Computed values

Formula, Symmetry, Functional, Result
orthorhombic HfPd3Au2, Cmmm, DFT (r2SCAN), calculated band gap 0.0 eV
tetragonal Ca2Ge2Sb, P4/mbm, r2SCAN+rVV10, nearest neighbours (Ge–Ge) 2.48 Å; nearest neighbours (Ge–Sb) 3.01 Å; nearest neighbours (Ca–Ge) 3.08 Å
C17H17BrO3, P-1, r2SCAN+rVV10 shifted to the HSE06 gap, refractive index at long wavelengths 1.71; electronic permittivity 2.93; refractive index at 589 nm 1.74; birefringence at long wavelengths 0.225; birefringence at 589 nm 0.254; Abbe number 33
monoclinic Sr2GaIrO6, C2/m, DFT (r2SCAN), calculated band gap 0.0 eV